- HgZn3S3Se in P3m1: PET-OMat-S (machine-learned potential) arithmetic mean of the Voigt and Reuss shear moduli 25.56 GPa, VRH-averaged elastic modulus E 67.02 GPa, C11 91.17 GPa, C12 43.32 GPa, C13 37.12 GPa, C33 117.0 GPa
- monoclinic S5 Sc8 Se6 Te1 in No. 10: MACE-MPA-0+D3(BJ) (machine-learned potential) arithmetic mean of the Voigt and Reuss shear moduli 24.88 GPa, VRH-averaged elastic modulus E 62.32 GPa, maximum phonon frequency at Γ (simulation cell) 333.9 cm⁻¹, energy of mixing ΔE_mix (reference states: Sc₄Se₃Te₃ and Sc₄Se₃S₃, both in space group R3̄m) 17.76 meV/atom, Hill-averaged Poisson ratio 0.252
- hexagonal Ba1 Se3 W3 in No. 176: PET-MAD-S 1.6 (machine-learned potential) arithmetic mean of the Voigt and Reuss shear moduli 29.55 GPa, VRH-averaged elastic modulus E 74.95 GPa, C11 70.66 GPa, C12 34.43 GPa, C13 31.97 GPa, C33 181.8 GPa
- hexagonal N3 Si1 Ti4 in No. 194: PET-MAD-S 1.6 (machine-learned potential) arithmetic mean of the Voigt and Reuss shear moduli 131.3 GPa, VRH-averaged elastic modulus E 324.4 GPa, C11 347.6 GPa, C12 107.0 GPa, C13 145.9 GPa, C33 351.9 GPa
- Ba3SrPo4 in Pm-3m: PET-MAD-S 1.6 (machine-learned potential) arithmetic mean of the Voigt and Reuss shear moduli 16.70 GPa, VRH-averaged elastic modulus E 42.37 GPa, maximum phonon frequency at Γ (simulation cell) 99.52 cm⁻¹, energy of mixing ΔE_mix (reference states: BaPo and SrPo, both in space group Fm3̄m) 18.38 meV/atom, Hill-averaged Poisson ratio 0.269, longitudinal wave velocity of the polycrystalline aggregate 2.905 km s⁻¹
- rhombohedral Al1 Cu4 Ni2 in No. 160: PET-OMat-S (machine-learned potential) arithmetic mean of the Voigt and Reuss shear moduli 56.17 GPa, VRH-averaged elastic modulus E 149.5 GPa, C11 232.5 GPa, C12 104.4 GPa, C13 94.28 GPa, C33 272.8 GPa
- rhombohedral Bi1 In1 Te2 in No. 166: PET-OMat-S (machine-learned potential) arithmetic mean of the Voigt and Reuss shear moduli 13.93 GPa, VRH-averaged elastic modulus E 35.20 GPa, C11 44.80 GPa, C12 10.49 GPa, C13 19.88 GPa, C33 32.82 GPa
- orthorhombic Ni2 Sc2 Si1 in No. 71: PET-OMat-S (machine-learned potential) arithmetic mean of the Voigt and Reuss shear moduli 44.74 GPa, VRH-averaged elastic modulus E 119.1 GPa, Hill-averaged Poisson ratio 0.332, longitudinal wave velocity of the polycrystalline aggregate 5.934 km s⁻¹, polycrystalline transverse sound velocity 2.979 km s⁻¹, Debye temperature (elastic) 398.9 K
- monoclinic Co1 Ni3 V2 in No. 5: MACE-MPA-0 (machine-learned potential) arithmetic mean of the Voigt and Reuss shear moduli 79.83 GPa, VRH-averaged elastic modulus E 212.5 GPa, maximum phonon frequency at Γ (simulation cell) 239.0 cm⁻¹, energy of mixing ΔE_mix (reference states: VNi₂ and VCo₂, both in space group Immm) 13.74 meV/atom, Hill-averaged Poisson ratio 0.331, longitudinal wave velocity of the polycrystalline aggregate 6.237 km s⁻¹
- Ag6Al in C2/m: MACE-MPA-0 (machine-learned potential) arithmetic mean of the Voigt and Reuss shear moduli 22.53 GPa, VRH-averaged elastic modulus E 61.98 GPa, Hill-averaged Poisson ratio 0.376, longitudinal wave velocity of the polycrystalline aggregate 3.526 km s⁻¹, polycrystalline transverse sound velocity 1.573 km s⁻¹, Debye temperature (elastic) 203.3 K
- LaIr2SiGe in I212121: PET-MAD-S 1.6 (machine-learned potential) arithmetic mean of the Voigt and Reuss shear moduli 53.08 GPa, VRH-averaged elastic modulus E 140.8 GPa, maximum phonon frequency at Γ (simulation cell) 331.9 cm⁻¹, energy of mixing ΔE_mix (reference states: LaIr₂Ge₂ and LaIr₂Si₂, both in space group P4/nmm) -0.360 meV/atom, Hill-averaged Poisson ratio 0.326, longitudinal wave velocity of the polycrystalline aggregate 4.238 km s⁻¹
- CsLi3TaNb3S12 in R-3: MACE-MPA-0 (machine-learned potential) arithmetic mean of the Voigt and Reuss shear moduli 27.88 GPa, VRH-averaged elastic modulus E 72.10 GPa, maximum phonon frequency at Γ (simulation cell) 376.0 cm⁻¹, Hill-averaged Poisson ratio 0.293, longitudinal wave velocity of the polycrystalline aggregate 4.869 km s⁻¹, polycrystalline transverse sound velocity 2.635 km s⁻¹
- orthorhombic Ag1 Al4 Au3 O8 in No. 44: SevenNet-l3i5 (machine-learned potential) arithmetic mean of the Voigt and Reuss shear moduli 63.17 GPa, VRH-averaged elastic modulus E 168.2 GPa, maximum phonon frequency at Γ (simulation cell) 658.8 cm⁻¹, energy of mixing ΔE_mix (reference states: AgAlO₂ and AuAlO₂, both in space group P63/mmc) -5.332 meV/atom, Hill-averaged Poisson ratio 0.332, longitudinal wave velocity of the polycrystalline aggregate 5.459 km s⁻¹
- V3Cr4W in Im-3m: MACE-MPA-0 (machine-learned potential) arithmetic mean of the Voigt and Reuss shear moduli 109.1 GPa, VRH-averaged elastic modulus E 290.4 GPa, C11 507.9 GPa, C12 175.9 GPa, C44 81.81 GPa, maximum phonon frequency at Γ (simulation cell) 346.8 cm⁻¹
- monoclinic Co4 Hf3 Zn2 Zr1 in No. 5: PET-OMat-S (machine-learned potential) arithmetic mean of the Voigt and Reuss shear moduli 40.59 GPa, VRH-averaged elastic modulus E 111.4 GPa, maximum phonon frequency at Γ (simulation cell) 256.5 cm⁻¹, energy of mixing ΔE_mix (reference states: Hf₂Co₂Zn and Zr₂Co₂Zn, both in space group Immm) 0.852 meV/atom, Hill-averaged Poisson ratio 0.372, longitudinal wave velocity of the polycrystalline aggregate 4.339 km s⁻¹
- cubic Ba1 Bi1 Hg1 Rb1 in No. 216: MACE-MPA-0+D3(BJ) (machine-learned potential) arithmetic mean of the Voigt and Reuss shear moduli 13.45 GPa, VRH-averaged elastic modulus E 34.40 GPa, C11 40.02 GPa, C12 18.91 GPa, C44 15.81 GPa, Hill-averaged Poisson ratio 0.279
- ZrAuCu in I4mm: MACE-MPA-0 (machine-learned potential) arithmetic mean of the Voigt and Reuss shear moduli 24.07 GPa, VRH-averaged elastic modulus E 68.20 GPa, C11 136.9 GPa, C12 131.6 GPa, C13 122.7 GPa, C33 225.6 GPa
- monoclinic Ga1 N1 Si1 Sr2 in No. 11: PET-OMat-S (machine-learned potential) arithmetic mean of the Voigt and Reuss shear moduli 32.87 GPa, VRH-averaged elastic modulus E 80.85 GPa, maximum phonon frequency at Γ (simulation cell) 590.9 cm⁻¹, Hill-averaged Poisson ratio 0.230, longitudinal wave velocity of the polycrystalline aggregate 4.803 km s⁻¹, polycrystalline transverse sound velocity 2.844 km s⁻¹
- tetragonal Al3 Mo1 Sc4 in No. 139: HSE03 arithmetic mean of the Voigt and Reuss shear moduli 58.93 GPa, VRH-averaged elastic modulus E 145.8 GPa, C11 193.1 GPa, C12 13.30 GPa, C13 69.92 GPa, C33 140.6 GPa
- tetragonal Ag2 Au1 S2 in No. 139: MACE-MPA-0 (machine-learned potential) arithmetic mean of the Voigt and Reuss shear moduli 9.35 GPa, VRH-averaged elastic modulus E 26.02 GPa, C11 92.25 GPa, C12 64.66 GPa, C13 9.00 GPa, C33 52.22 GPa
- In5Ga3Te4Se4 in Cm: PET-MAD-S 1.6+D3(BJ) (machine-learned potential) arithmetic mean of the Voigt and Reuss shear moduli 14.80 GPa, VRH-averaged elastic modulus E 36.86 GPa, Hill-averaged Poisson ratio 0.245
- monoclinic Co4 Fe1 Ni8 in No. 12: PET-OMat-S (machine-learned potential) arithmetic mean of the Voigt and Reuss shear moduli 93.27 GPa, VRH-averaged elastic modulus E 239.1 GPa, Hill-averaged Poisson ratio 0.282, longitudinal wave velocity of the polycrystalline aggregate 5.854 km s⁻¹, polycrystalline transverse sound velocity 3.228 km s⁻¹, Debye temperature (elastic) 483.6 K
- pyrite-type palladium diselenide: r²SCAN (remark: doubtful: differences from other cells or methods may come from unequal k-meshes, smearings or other settings) arithmetic mean of the Voigt and Reuss shear moduli 15.56 GPa, VRH-averaged elastic modulus E 44.18 GPa, C11 99.50 GPa, C12 87.06 GPa, C44 28.25 GPa
- Ta5Nb3N12 in Pm: PET-OMAD-S (machine-learned potential) arithmetic mean of the Voigt and Reuss shear moduli 160.8 GPa, VRH-averaged elastic modulus E 413.6 GPa, maximum phonon frequency at Γ (simulation cell) 750.8 cm⁻¹, Hill-averaged Poisson ratio 0.286, longitudinal wave velocity of the polycrystalline aggregate 6.850 km s⁻¹, polycrystalline transverse sound velocity 3.751 km s⁻¹